Calculated properties

crystal & case & method & remark & vacancy-mechanism activation energy referenced to Ni self-diffusion, ΔE$_{m}$ − E$_{b}$ with E$_{b}$ positive for attraction [eV] \\
\hline
substitutional Au on the Ni site in amorphous Ni$_{50}$Ta$_{50}$ & mean of the per-site values & RPBE on r2SCAN geometries & the same calculation in r2SCAN missed its lab check; a learned potential made the glass; only 2 sites gave a value; sites were chosen for an easy hop of the host's atom & -0.22 \\